GaHf in Pbcm (r2SCAN-relaxed structure, c < b < a) was studied in LAK + Boltzmann transport with a constant mean free path (remark: not checked against measurements), where its three-axis average of the transverse orbital MR at a field-mean free path product of 100 T nm equals 2.4 %, its three-axis average of the transverse orbital MR at a field-mean free path product of 1000 T nm equals 62 %, its orbital LMR at B × MFP = 100 T nm (mean of three axes) equals 1.1 % and its orbital LMR at B × MFP = 1000 T nm (mean of three axes) equals 17 %.
Within r²SCAN + Boltzmann transport with a constant mean free path, Mo3Se4 in R-3 (r2SCAN structure) (remark: not checked against measurements) is found to have a three-axis average of the transverse orbital MR at a field-mean free path product of 100 T nm of 4.7 %, a three-axis average of the transverse orbital MR at a field-mean free path product of 1000 T nm of 120 %, an orbital LMR at B × MFP = 100 T nm (mean of three axes) of 3.1 % and an orbital LMR at B × MFP = 1000 T nm (mean of three axes) of 53 %.
PtLa in Cmcm (at the r2SCAN equilibrium geometry, lattice constants ordered a < c < b) was studied in PBEsol + Boltzmann transport with a constant mean free path (remark: not checked against measurements), where its three-axis average of the transverse orbital MR at a field-mean free path product of 100 T nm equals 1.4 %, its three-axis average of the transverse orbital MR at a field-mean free path product of 1000 T nm equals 30 %, its orbital LMR at B × MFP = 100 T nm (mean of three axes) equals 0.68 % and its orbital LMR at B × MFP = 1000 T nm (mean of three axes) equals 16 %.
Ba<sub>2</sub>NaO in Cmme (at the r2SCAN equilibrium geometry, lattice constants ordered a < c < b) was studied in r²SCAN with spin–orbit coupling + Boltzmann transport with a constant mean free path (remark: not checked against measurements; without dispersion, so weakly bound layers or chains may lie too far apart), where its three-axis average of the transverse orbital MR at a field-mean free path product of 100 T nm equals 1.9 %, its three-axis average of the transverse orbital MR at a field-mean free path product of 1000 T nm equals 47 %, its orbital LMR at B × MFP = 100 T nm (mean of three axes) equals 0.76 % and its orbital LMR at B × MFP = 1000 T nm (mean of three axes) equals 17 %.
Within LAK + Boltzmann transport with a constant mean free path, W5Si3-type V<sub>5</sub>Si<sub>3</sub> (geometry optimized at the r²SCAN level) (remark: not checked against measurements) is found to have a three-axis average of the transverse orbital MR at a field-mean free path product of 100 T nm of 4.9 %, a three-axis average of the transverse orbital MR at a field-mean free path product of 1000 T nm of 92 %, an orbital LMR at B × MFP = 100 T nm (mean of three axes) of 2.1 % and an orbital LMR at B × MFP = 1000 T nm (mean of three axes) of 29 %.
Ag<sub>7</sub>Ca<sub>2</sub> in Cmcm (DFT-r2SCAN optimised structure, b<sub>0</sub> < a<sub>0</sub> < c<sub>0</sub>) was studied in r²SCAN + Boltzmann transport with a constant mean free path (remark: not checked against measurements), where its three-axis average of the transverse orbital MR at a field-mean free path product of 100 T nm equals 6.3 %, its three-axis average of the transverse orbital MR at a field-mean free path product of 1000 T nm equals 97 %, its orbital LMR at B × MFP = 100 T nm (mean of three axes) equals 3.0 % and its orbital LMR at B × MFP = 1000 T nm (mean of three axes) equals 37 %.
Within LAK + Boltzmann transport with a constant mean free path, antiperovskite AlY<sub>3</sub>C (geometry optimized at the r²SCAN level) (remark: not checked against measurements; its Fermi surface is small, so slight doping could change this greatly) is found to have a three-axis average of the transverse orbital MR at a field-mean free path product of 100 T nm of 6.1 %, a three-axis average of the transverse orbital MR at a field-mean free path product of 1000 T nm of 200 %, an orbital LMR at B × MFP = 100 T nm (mean of three axes) of 1.3 % and an orbital LMR at B × MFP = 1000 T nm (mean of three axes) of 11 %.
Pb<sub>3</sub>Pd<sub>5</sub> in C2/c (r2SCAN-relaxed structure, c < b < a) was studied in PBEsol + Boltzmann transport with a constant mean free path (remark: not checked against measurements), where its three-axis average of the transverse orbital MR at a field-mean free path product of 100 T nm equals 6.4 %, its three-axis average of the transverse orbital MR at a field-mean free path product of 1000 T nm equals 140 %, its orbital LMR at B × MFP = 100 T nm (mean of three axes) equals 3.7 % and its orbital LMR at B × MFP = 1000 T nm (mean of three axes) equals 51 %.
Within r²SCAN + Boltzmann transport with a constant mean free path, Ni<sub>3</sub>Mg<sub>2</sub>Si Laves phase (geometry optimized at the r²SCAN level) (remark: not checked against measurements) is found to have a three-axis average of the transverse orbital MR at a field-mean free path product of 100 T nm of 2.2 %, a three-axis average of the transverse orbital MR at a field-mean free path product of 1000 T nm of 70 %, an orbital LMR at B × MFP = 100 T nm (mean of three axes) of 1.2 % and an orbital LMR at B × MFP = 1000 T nm (mean of three axes) of 33 %.
Within r²SCAN with spin–orbit coupling + Boltzmann transport with a constant mean free path, Ir<sub>2</sub>Lu<sub>5</sub> in C2/c (structure optimized with r2SCAN, axes chosen so that a > c > b) (remark: not checked against measurements) is found to have a three-axis average of the transverse orbital MR at a field-mean free path product of 100 T nm of 2.9 %, a three-axis average of the transverse orbital MR at a field-mean free path product of 1000 T nm of 71 %, an orbital LMR at B × MFP = 100 T nm (mean of three axes) of 1.4 % and an orbital LMR at B × MFP = 1000 T nm (mean of three axes) of 29 %.
L10 GaTi (geometry optimized at the r²SCAN level) was studied in r²SCAN + Boltzmann transport with a constant mean free path (remark: not checked against measurements), where its three-axis average of the transverse orbital MR at a field-mean free path product of 100 T nm equals 0.51 %, its three-axis average of the transverse orbital MR at a field-mean free path product of 1000 T nm equals 19 %, its orbital LMR at B × MFP = 100 T nm (mean of three axes) equals 0.29 % and its orbital LMR at B × MFP = 1000 T nm (mean of three axes) equals 8.1 %.
LaAu2Si2 in I4/mmm (r2SCAN structure) was studied in PBEsol + Boltzmann transport with a constant mean free path (remark: not checked against measurements), where its three-axis average of the transverse orbital MR at a field-mean free path product of 100 T nm equals 0.56 %, its three-axis average of the transverse orbital MR at a field-mean free path product of 1000 T nm equals 24 %, its orbital LMR at B × MFP = 100 T nm (mean of three axes) equals 0.47 % and its orbital LMR at B × MFP = 1000 T nm (mean of three axes) equals 21 %.